First-principles data

## potassium interstitial in amorphous TeO₂, q = +1, mean over supercells
DD-PBE0 on r2SCAN geometries results
remark: not checked against measurements; a learned potential made the glass; a lower path may be missing
activation barrier for moving 10 Å from the ground-state site: 1.70 eV

## amorphous In-Zn oxide (In:Zn = 1:2), O atom (neighbours Zn at 1.90 Å (which has 4 O), Zn at 1.92 Å (4 O), Zn at 1.96 Å (4 O), Zn at 2.16 Å (4 O); 3.8 Å from the defect) at an O vacancy holding one H (charge -1; as H on metal; the missing O was bonded to 2 In and 2 Zn; nearest metals Zn at 1.9 Å, In at 1.9 Å, Zn at 2.4 Å, In at 2.6 Å and Zn at 3.0 Å)
HSE06 ΔSCF on r2SCAN geometries results
remark: not checked against measurements; a learned potential made the glass; it may ionize in a larger cell; metals trap two of the electrons, and in HSE06 such forms are almost never as stable as charge +1; without the cell's charged background, about 0.2 eV higher per unit of positive charge
ΔBE(O 1s) relative to the O mean in the defect-free film: 0.02 eV

## amorphous In-Ga-Zn-O (In:Ga:Zn = 3:2:1), O atom (bonded to 2 In and 2 Ga; 2.51 Å from the defect) at an O vacancy (charge +2; the missing O was bonded to 1 In, 2 Ga and 1 Zn; nearest metals In at 2.3 Å, Zn at 2.4 Å, Ga at 2.6 Å, Ga at 2.7 Å and Ga at 3.1 Å)
r2SCAN meta-GGA results
remark: not checked against measurements; a learned potential made the glass; without the cell's charged background, about 0.2 eV higher per unit of positive charge; with the core hole its sign may differ
initial-state O 1s core-level shift (CLS) from the mean O binding energy in the defect-free film: 0.95 eV
initial-state chemical shift of the O 1s XPS binding energy from the same atom's defect-free value: 0.17 eV

## Cl2 adsorbed on hydroxylated wurtzite ZnO(0001), with 5.6 bridging OH per nm², coverage 0.92 per nm², intact
r2SCAN+rVV10 results
remark: not checked against measurements; partly dissociated, with a bond stretched by over 18%; the slab has an unscreened polarization field; at best metastable, as a reacted form is lower in r2SCAN+rVV10; a bond of the surface opens
E_ads (negative for stable adsorption): -1.21 eV

## Ga–P bond oxidation in Ga(OH)₂(H₂O)-PH₂ (GaP cluster model) by aqueous H₂O₂, +1 explicit H2O, [etchant] = 1 M, multi-step oxidation mechanism
ωB97M-V/C-PCM//B3LYP-D4 results
remark: this method missed its lab check; includes the metal's uptake of water; the metal may hold too few waters
ΔG of the reactant complex vs. separated reactants (25 °C): -3.0 kJ/mol
G_rel of the 1st TS (forming Ga–O bond, 25 °C, zero at separated reactants): 28.8 kJ/mol
relative free energy ΔG of IM1 at 25 °C (bond still intact, new ligand other than water at the metal centre, separated reactants taken as zero): 9.5 kJ/mol
ΔG(TS2, 3 H transfers) vs. separated reactants at 25 °C: 74.4 kJ/mol
Gibbs free energy of the second intermediate (bond intact, new non-water ligand on the metal) relative to the separated reactants at 25 °C: 12.6 kJ/mol
Gibbs free energy of the product complex relative to the separated reactants at 25 °C: -352.3 kJ/mol

## Si₃N₄ on polar GaN surfaces, N atom (bonded to 3 Si at 1.79 to 1.82 Å; 2.3 Å from the defect's centre; 4.8 Å into the amorphous Si3N4 from the interface at the Ga face (0001) of GaN) at an N vacancy (charge +1; 3.7 Å into the amorphous Si3N4 from the interface at the Ga face (0001) of GaN) in a stack
HSE06 hybrid DFT results
remark: one small model of the interface; includes a wider rearrangement of the stack; a lower structure may be missing
ground-state intrinsic atomic orbital (IAO) charge on the nitrogen atom: -1.05 e

## amorphous In-Ga-Zn oxide (In:Ga:Zn = 2:1:1), In atom (bonded to 5 O; to 6 O without the defect; 2.31 Å from the defect) at an O vacancy holding one H (charge +1; as H on metal; the missing O was bonded to 3 In; nearest metals In at 1.9 Å, In at 2.1 Å, In at 2.3 Å, In at 3.1 Å and Ga at 3.3 Å)
r2SCAN meta-GGA results
remark: not checked against measurements; a learned potential made the glass; without the cell's charged background, about 0.2 eV higher per unit of positive charge; with the core hole its sign may differ
initial-state In 1s core-level shift (CLS) from the mean In binding energy in the defect-free film: 0.31 eV
initial-state chemical shift of the In 1s XPS binding energy from the same atom's defect-free value: -0.03 eV

## the reaction TiCpCl3(g) + 7/2 SiH2I2(g) → TiSi2(s) + 3/2 SiCl2(g) + 5/2 C2H2(g) + 7/2 H2(g) + 7 I(g)
ωB97M-V with measured sublimation enthalpies and rev-vdW-DF2's formation energy of the solid results
remark: this method missed its lab check
reaction enthalpy at 298 K: 18.25 eV

## vapor-phase oxidative addition (OA) step RhH(PF₃)₃ + HCl → RhH₂Cl(PF₃)₃
ωB97X-D3(BJ) results
ΔS of reaction at 1 bar and 298 K: -155.9 J/(mol K)
ZPE contribution to the enthalpy of reaction: 11.8 kJ/mol

## SiHI₂ adsorbed at 4.0 N(CH₃)₂ nm⁻² precoverage on the Si-terminated tetragonal WSi₂(112) surface, simulation cell of 1.24 nm² in the surface plane
optB88-vdW//rev-vdW-DF2 results
remark: the same calculation in rev-vdW-DF2 missed its lab check on clean surfaces
energy of formation from HI(g), SiH₄(g) and H₂(g): -1.79 eV

## clean In₀.₅Ga₀.₅P(110) surface, reaction Ga(CH3)3(g) → Ga(CH3)2* + CH3* (dissociative adsorption; Ga(CH3)2 goes to the P atom and CH3 to the Ga atom) at two bonded surface atoms (bare Ga and bare P), 1.36 nm² slab cell
ωB97M-V//r2SCAN+rVV10 results
remark: not checked against measurements; one random arrangement of the alloy
adsorption energy before reaction (negative if bound): -1.17 eV

## parallel bilayer MoSi₂N₄, AbBcBbA BcCaCcB → AbBcBbA CaAbAaC sliding, site letters run upward through the stack, cations lowercase and anions uppercase
optB86b-vdW results
remark: not checked against measurements; this method probably binds layers somewhat too strongly
Eb: 26.75 meV Å⁻²
barrier height along the sliding path: 11.58 meV per unit cell
area-normalised energy barrier to interlayer sliding: 1.587 meV Å⁻²